Simulation summary

Compound	Symmetry	System	Method	Remark	Result	lab value
Ag₂MoO₄	P1̄	-	DFT-r2SCAN	-	ΔEf -1.3 eV atom⁻¹	Ag2MoO4 (Fd-3m): formation enthalpy = -839.3 kJ/mol
Na₃SrMnN₃	R3̄	-	DFT-r2SCAN	-	max. atomic moment 1.80 Bohr magnetons; magnetization 0.00 T; magnetic energy difference ΔE = E_other − EFM (lowest-energy other order) -84 meV per magnetic atom	-
GdNi₄In	F4̄3m	-	DFT-r2SCAN	-	theoretical bandgap energy 0.0 eV	-
Zn16PoO15	Cm	-	B3LYP	-	theoretical bandgap energy 1.6 eV	-
V₅SiC₂	I4/mcm	Va(C)⁰, C-rich conditions	DFT-r2SCAN	-	formation energy E_f 1.7 eV	-
TlScS₂	R3̄m	-	DFT-r2SCAN	-	average volume per atom 23 Å³ per atom	-
Hf₃NiGe₃	C2/m	-	DFT-r2SCAN	-	net spin moment 0.0 μ_B/atom	-
(011̄2)-oriented L11 PtCu surface	R3̄m	-	RPBE	-	non-dissociative O₂ adsorption energy with the RPBE functional -0.47 eV	-
Bi₂GeTe₄	R3̄m	Hf(Bi)	a hydrogen-like model (on r²SCAN+rVV10's band mass)	a hydrogen-like estimate	HSE06 depth of the defect's deepest level from the nearer band edge 0.00 eV; EC − ED for Hf (HSE06) 0.00 eV	-
TlCrO3	Pnma	-	r²SCAN+U	-	incompressibility 196 GPa	-
Ca2ZnGa3	Cm	-	the RPA on formation and cohesion (on r²SCAN's orbitals)	-	formation energy in the random phase approximation -0.47 eV atom⁻¹; RPA cohesive energy 2.53 eV atom⁻¹	-
Mn₇ZnN₂	P4/mmm	-	DFT-r2SCAN	-	max. atomic moment 3.88 Bohr magnetons; magnetization 1.11 T; absolute spin polarisation at the Fermi level 37 %; magnetic energy difference ΔE = E_other − EFM (lowest-energy other order) -118 meV per magnetic atom	-
Gd₃GaO₆	Cmc2₁	-	a learned potential, on slabs that it relaxed and DFT didn't	-	mean surface energy γ of the equilibrium morphology (slabs relaxed by ML force field, not by DFT) 1.34 J m⁻²; percentage area of the dominant form in the equilibrium habit, from slabs optimised with a machine-learned interatomic potential and not DFT 44 %; equilibrium morphology flatness from MLFF-optimised slabs without DFT re-optimisation 1.15; elongation of the Wulff construction from slabs optimized with a machine learning interatomic potential but not with DFT 1.19; sphericity of the equilibrium crystal shape from slabs relaxed with a machine-learning potential rather than DFT 0.916	-
PbZrO3	Amm2	-	r²SCAN+rVV10	-	ΔEf -2.8 eV atom⁻¹	-
Nb₂B	I4/mcm	-	r²SCAN+rVV10	-	ΔEf -0.5 eV atom⁻¹	-
CaV₃O₈	P2₁/m	-	r²SCAN+U	-	G 48 GPa; Young's modulus 120 GPa	-